DFT results

[r2SCAN on HSE06 geometries] 4H-SiC, (Oᵢ + Si_C) complex, polytype 4H, quasicubic (k) site of the C sublattice, defect charge +1, total spin 1/2, local symmetry ≈ C1 (remark: this charge is never the stable one): N↑ − N↓ summed over all C atoms = 0.28 electrons, N↑ − N↓ summed over all O atoms = 0.08 electrons, N↑ − N↓ summed over all Si atoms = 0.64 electrons